First-principles data

[WC] InGa₃P₂Sb₂ (space group P3m1, trigonal) (remark: doubtful: it includes the strain energy of another functional's geometry): formation energy per atom = -0.2 eV per atom
[r2SCAN meta-GGA] double perovskite NaLa₂TaO₆, shear strain of +1.5% between the [010] and [100] directions: E(ε) − E(0) = 0.549 meV atom⁻¹, shear stress component = 0.845 GPa
[GGA-PBEsol] Zn₄S₂SeTe (space group Amm2, orthorhombic): electron effective mass m* = 0.12 m_e
[SevenNet-0 (machine-learned potential)] Mg2Pt3As (space group R-3m): C44 = 13.86 GPa, Poisson's ratio νH in the Hill approximation = 0.427, polycrystalline longitudinal sound velocity = 3.805 km/s, transverse acoustic velocity vT in polycrystalline form = 1.355 km/s, Debye temperature from elastic wave velocities = 176.6 K
[GGA-PBEsol] RbSnAs (space group P3m1, trigonal) (remark: without LO-TO splitting): ω_max(Γ) = 208 1/cm
[r2SCAN meta-GGA] Mg4SSe3 (space group Pm-3m), -1.6% uniaxial strain along [110]: volumetric mass density = 3.897 g/cm³, average nearest-neighbor distance = 2.683 angstrom, minimum first-shell coordination distance d_min of Mg = 2.683 angstrom, d_max from Mg to its first coordination shell = 2.710 angstrom, mean lateral strain ε_lat = 0.344 %
[HSE06 hybrid DFT] rock-salt aluminium arsenide (space group Fm3̄m, cubic) (remark: doubtful: it includes the strain energy of another functional's geometry): energy relative to zinc blende = 360.5 meV atom⁻¹
[r2SCAN+rVV10] MnCuZn₆ (space group P4/mmm, tetragonal), ε_biax = -1% in the (001) plane: density of states N(E) averaged over approximately EF ± 0.2 eV = 0.278 states/eV per atom, spin polarization ratio near the Fermi energy = -24.78 %, largest on-site spin moment = 3.616 μB, average in-plane stress (tensile positive) = -0.223 GPa
[GGA-PBEsol] Ga2Al3N5 (space group Imm2): hole effective mass (harmonic mean over directions) = 0.887 m_e, modulus of rigidity (Hill average) = 112.8 GPa, Hill-averaged Young's modulus = 284.2 GPa, Poisson's ratio νH in the Hill approximation = 0.259, Vickers hardness HV from an empirical formula = 17.04 GPa
[HSE06 hybrid DFT] Cs₂Mg₂Si₂O₇ (space group P3̄1m, trigonal): computed min. direct gap = 6.100 eV
[PBEsol+D3] Mg₂Cd₂HgTe₅ (space group Imm2, orthorhombic), ε_biax = -1.6% in the (100) plane: computed band-gap energy = 0.9 eV
[WC] ZnBi₂F₈ (space group C2/m, monoclinic): modulus of rigidity (Hill average) = 25.08 GPa, Hill-averaged Young's modulus = 68.99 GPa, transverse acoustic velocity vT in polycrystalline form = 1.919 km/s, Debye temperature from elastic wave velocities = 266.9 K
[r2SCAN meta-GGA] BaSrS₂O₈ (space group R3̄, rhombohedral): static dielectric constant = 8
[r2SCAN+D3(BJ)-ATM] MgScSi₂ (space group P4/mmm, tetragonal), at the lattice parameters of MgScGe₂: density of states N(E) averaged over approximately EF ± 0.2 eV = 0.472 states/eV per atom
[PET-OMat-S (machine-learned potential)] rhombohedral elemental bismuth (space group R3̄m, rhombohedral) (remark: without LO-TO splitting): ω_max(Γ) = 95 1/cm [observed: highest zone-centre phonon 90 cm⁻¹ (rhombohedral, single crystal, 300 K, Raman scattering)]
[SevenNet-0+D3(BJ) (machine-learned potential)] LiZrRuSb (space group F4̄3m, cubic) (remark: without LO-TO splitting): ω_max(Γ) = 352 1/cm
[PET-MAD-S 1.6 (machine-learned potential)] In₂AlGaSe₄ (space group P1, triclinic), ε_biax = +1.6% in the (001) plane: E(ε) − E(0) = 2.054 meV atom⁻¹, average in-plane stress (tensile positive) = 0.737 GPa
[AM05] NiCu2In4 (space group R-3m), +3% biaxial strain in the (0001) plane: density of states N(E) averaged over approximately EF ± 0.2 eV = 0.436 states/eV per atom, average in-plane stress (tensile positive) = 2.833 GPa
[HSE06+D3(BJ)] WSCl4 (space group P-1), at 0.5 GPa: computed min. direct gap = 2.726 eV
[HSE06 hybrid DFT] FeMg2 (space group Cmcm): total magnetic moment per atom = 0.9 μB/atom
[PET-OMat-S (machine-learned potential)] AgSbSe (space group C2/m, monoclinic), at the lattice parameters of AgSbTe (remark: doubtful: a control may not isolate what it is meant to, or may not be quite as described): min. optical phonon freq. at Γ (imag. as negative) = 14.62 1/cm
[vdW-DF-cx] MgCu2SnTe3Se (space group Cm) (remark: doubtful: the gap is so narrow that the bands may be crossed or inverted): computed band-gap energy = 0.0 eV
[PET-OMat-S (machine-learned potential)] Ti2Ru3Ni (space group R-3m) (remark: without LO-TO splitting): ω_max(Γ) = 345 1/cm
[r2SCAN-L] BeZnS2 (space group R3m), +1.6% biaxial strain in the (0001) plane, other dimensions held: E(ε) − E(0) = 4.816 meV atom⁻¹, average in-plane stress (tensile positive) = 3.087 GPa
[r2SCAN meta-GGA] TiIrRhIn (space group I-4m2): unit-cell parameter a = 4.220 angstrom, lattice parameter c = 7.001 angstrom, volumetric mass density = 12.20 g/cm³, average nearest-neighbor distance = 2.741 angstrom
[r2SCAN+D3(BJ)] CdSnAsSb (space group R3m): mean atomic volume = 31 A^3/atom
[r2SCAN meta-GGA] In3Ga3Sb2P4 (space group Cm), +0.8% biaxial strain in the (001) plane: unit-cell parameter a = 15.72 angstrom, lattice parameter b = 4.185 angstrom, lattice parameter c = 9.777 angstrom, volumetric mass density = 4.941 g/cm³, average nearest-neighbor distance = 2.480 angstrom, minimum first-shell coordination distance d_min of Sb = 2.610 angstrom
[DFT-LDA] MgZn₃Se₂Te₂ (space group Amm2, orthorhombic): formation energy per atom = -0.6 eV per atom
[r2SCAN+D3(BJ)] LuSc₂Ga₂N₅ (space group R3̄m, rhombohedral): mean atomic volume = 11 A^3/atom
[rev-vdW-DF2] Ba₂NF (space group R3̄m, rhombohedral) (remark: doubtful: it includes the strain energy of another functional's geometry): formation energy per atom = -1.9 eV per atom
[GGA-PBEsol] HfVW (space group P4/nmm, tetragonal): C33 = 226.8 GPa, C44 = 28.57 GPa, directionally averaged bare plasma frequency = 5.167 eV, unscreened plasma energy in the basal plane = 5.709 eV, Drude plasma energy ħω_p along the c axis = 3.861 eV, orientationally averaged ρλ figure of merit = 7.354 10⁻¹⁶ Ω m²
[HSE12s] barium hexafluoroplumbate(IV) (space group R3̄, rhombohedral), shear strain of +6.75% between the [11̄00] and [0001] directions: computed band-gap energy = 5.7 eV